Simulation summary

| compound | symmetry | case | method | nearest-neighbor As-Ta distance (charge state -1) [Å] | As off-site displacement, q = -1 [Å] |
|---|---|---|---|---|---|
| Aurivillius-phase SrBi2Ta2O9 | Cmc2_1, No. 36 | arsenic-on-oxygen substitution, on the 8b site with 1 Ta neighbours at a mean 1.89 Å | DFT (r2SCAN) | 2.47 | 0.65 |